When N at the Cu(001)/TiN(001) coincidence interface (one impurity atom per 0.83 nm², near-coincidence match of 13:9 surface cells, in-plane rotation 33.7°, misfit accommodated by straining TiN 1.5% and 1.5%) is calculated with DFT (r2SCAN) (remark: not checked against measurements; an idealized interface, with no sites tried inside the TiN), the segregation energy at the most stable site, relative to an interstitial site in bulk Cu (negative = favorable segregation) is -1.88 eV.